Task: estimate the r²SCAN+rVV10 result for In9SnTe6 (I4/m, no. 87).
Answer: volume 30.0 Å³/atom

Task: estimate the r2SCAN meta-GGA result for Li4AlIrO6 (C2).
Answer: volume 8.6 Å³/atom

Task: estimate the r²SCAN+rVV10 result for CsCdBi (P4/nmm, no. 129).
Answer: volume 37.9 Å³/atom

Task: estimate the r2SCAN meta-GGA result for CrCo3Ni4 (I4/mmm).
Answer: volume 10.8 Å³/atom